Formula & Case & Theory & Remark & Result \\
\hline
silicon (100) surface in the 2×1 reconstruction with one fluorine atom bonded to each dimer atom & Cl atom (in Cl3Hf; bonded to Hf; one of 3 alike) of reacted HfCl4 (split into Cl3FHf (with F from the slab, on F) and Cl (on Si)), adsorption density 0.85 nm⁻² & PBEsol ΔSCF on r2SCAN+rVV10 geometries & not checked against measurements; other products may be lower & ΔBE(Cl 2p3/2) vs. Cl bonded to Hf in HfCl4(g) -1.30 eV \\
pristine Mo(110) & Cl atom (in Cl3Ti; bonded to Ti, and to 2 Mo of the surface; Cl-Ti 2.48 Å, Cl-surface Mo 2.61 Å) of the adsorbed product of the step TiCl4 → TiCl3* + Cl*, adsorption density 0.89 nm⁻² & r2SCAN ΔSCF on r2SCAN+rVV10 geometries & not checked against measurements; the product may have lower forms & Cl 2p3/2 XPS chemical shift referenced to Cl bonded to Ti in the free TiCl4 molecule after addition of the adsorbate-free surface's work function -1.74 eV; initial-state term of ΔE_B(Cl 2p3/2) relative to Cl attached to Ti in TiCl4 gas, after adding the work function Φ of the adsorbate-free surface 0.87 eV; final-state contribution to the Cl 2p3/2 core-level shift relative to Cl bonded to Ti in gas-phase TiCl4, with the work function of the adsorbate-free surface added -2.61 eV \\
amorphous HfO2 with 6.7 OH per nm² & Cl atom (bonded to Mo, and to Hf of the surface; accepting an H bond from O) of intact adsorbed MoOCl4, coverage 0.84 per nm² & r2SCAN ΔSCF on r2SCAN+rVV10 geometries & not checked against measurements; one small patch, and a learned potential made the glass; at best metastable, as a reacted form is lower; a bond of the surface opens & ΔBE(Cl 2p3/2) vs. Cl bonded to Mo in MoOCl4(g) -2.54 eV; initial-state part of BE(Cl 2p3/2) − BE(2p3/2 of Mo-bonded Cl in MoOCl4 gas) -1.57 eV; final-state effect on the Cl 2p3/2 core-electron binding energy shift from Cl bonded to Mo in gaseous MoOCl4 -0.97 eV \\
OH-terminated α-quartz SiO2(0001) with 9.7 OH nm⁻² as geminal silanols & Cl atom (in Cl3Hf; bonded to Hf; one of 3 alike) of the adsorbed product of the step O-H* + HfCl4 → O-HfCl3* + HCl, adsorption density 0.70 nm⁻² & HSE06 ΔSCF on r2SCAN+rVV10 geometries & not checked against measurements; the product may have lower forms & ΔBE(Cl 2p3/2) vs. Cl bonded to Hf in HfCl4(g) -1.31 eV \\
pristine Ru(0001) & Cl atom (in Cl2Si; bonded to Si, and to Ru of the surface) of reacted SiH2Cl2 (split into Cl2Si (on Ru) and 2 × H (on Ru)), adsorption density 0.99 nm⁻² & RPBE ΔSCF on r2SCAN+rVV10 geometries & not checked against measurements; other products may be lower & Cl 2p3/2 XPS chemical shift referenced to Cl bonded to Si in the free SiH2Cl2 molecule after addition of the adsorbate-free surface's work function -2.64 eV \\
bare α-Al2O3(0001) & Cl atom (in CH3Cl2Si; bonded to Si, and to Al of the surface) of reacted SiMeCl3 (split into CH3Cl2Si (on Al and O) and Cl (on Al)), coverage 0.73 per nm² & HSE06 ΔSCF on r2SCAN+rVV10 geometries & not checked against measurements; other products may be lower & core-level Cl 2p3/2 binding-energy shift (relative to Cl bonded to Si in gaseous SiMeCl3) -0.68 eV \\
amorphous InGaZnO4 with 6.9 OH per nm² & Cl atom (in Cl5Si2; bonded to Si; one of 5 alike) of reacted Si2Cl6 (split into Cl5Si2 (on O) and Cl (on Ga)), coverage 0.86 per nm² & PBEsol ΔSCF on r2SCAN+rVV10 geometries & not checked against measurements; one small patch, and a learned potential made the glass; the surface is metastable, as it has a lower form; other products may be lower & ΔBE(Cl 2p3/2) vs. Cl bonded to Si in Si2Cl6(g) -1.47 eV \\
(2×2)-O_fcc/Ir(111) at θ_O = 0.25 & Cl atom (in Cl3Si; bonded to Si, and to Ir of the surface) of reacted SiCl4 (split into Cl3Si (on Ir and O) and Cl (on Ir)), adsorption density 0.98 nm⁻² & RPBE ΔSCF on r2SCAN+rVV10 geometries & not checked against measurements; other products may be lower & Cl 2p3/2 XPS chemical shift referenced to Cl bonded to Si in the free SiCl4 molecule after addition of the adsorbate-free surface's work function -1.75 eV \\